First-principles data

| compound | symmetry | system | theory | result |
|---|---|---|---|---|
| hexagonal CsTh<sub>6</sub>Al<sub>7</sub>Si<sub>11</sub> | P-6m2 | - | r2SCAN | surface energy of the lowest termination of the easiest face 0.34 J/m² |
| trigonal CaHf<sub>2</sub>N<sub>3</sub> | P-3m1 | - | r2SCAN+rVV10 | surface energy of the lowest termination of the easiest face 1.62 J/m²; work function of the lowest termination of the easiest face 1.84 eV |
| tetragonal CsLaCu<sub>4</sub>As<sub>4</sub> | P4/mmm | - | r2SCAN | surface energy of the lowest termination of the easiest face 0.28 J/m² |
| Cs2Zr6TiTa2C6Bi4 | R-3 | - | r2SCAN | surface energy of the lowest termination of the easiest face 0.06 J/m² |
| cubic Y<sub>4</sub>As<sub>3</sub>Te | Pm-3m | - | r2SCAN | surface energy of the lowest termination of the easiest face 0.46 J/m²; work function of the lowest termination of the easiest face 3.14 eV |
| tetragonal Pd<sub>9</sub>Zn<sub>8</sub>Si<sub>2</sub> | P4/mmm | element: Si | r2SCAN | surface energy of the lowest termination of the easiest face 1.02 J/m²; work function of the lowest termination of the easiest face 4.77 eV; share of Si in the easiest face as seen from above 57 % |
| Ba5LaTh25P32 | P2/m | - | r2SCAN | surface energy of the lowest termination of the easiest face 0.45 J/m²; work function of the lowest termination of the easiest face 1.85 eV |
| orthorhombic Ho<sub>2</sub>PtGe<sub>6</sub> | Cmce | element: Pt | r2SCAN | surface energy of the lowest termination of the easiest face 0.90 J/m²; work function of the lowest termination of the easiest face 4.41 eV; share of Pt in the easiest face as seen from above 0.00 % |
| rhombohedral BaLa<sub>9</sub>As<sub>8</sub>SeS | R3m | - | r2SCAN+rVV10 | surface energy of the lowest termination of the easiest face 1.32 J/m² |
| tetragonal Ba<sub>3</sub>La<sub>2</sub>Sc<sub>5</sub>O<sub>13</sub> | P4/mmm | - | r2SCAN | surface energy of the lowest termination of the easiest face 0.40 J/m²; work function of the lowest termination of the easiest face 2.76 eV |
| tetragonal Mg<sub>3</sub>HfTi<sub>5</sub>O<sub>3</sub>N<sub>6</sub> | I4mm | - | r2SCAN | surface energy of the lowest termination of the easiest face 1.33 J/m²; work function of the lowest termination of the easiest face 2.22 eV |
| monoclinic Sc<sub>3</sub>CO<sub>2</sub> | C2/m | - | PBEsol | surface energy of the lowest termination of the easiest face 1.24 J/m²; work function of the lowest termination of the easiest face 2.05 eV |